otherwise H-covered Si(110), band of the Si-H stretch of SiH bonded to three Si (one mode per cell) at the reacting site after the step GeH4(g) → GeH3* + H* (at two bonded surface atoms (bare Si and bare Si)), 1.3 nm² cell / DFT-PBEsol (remark: the product may have lower forms) / harmonic frequency ω: 2079 cm⁻¹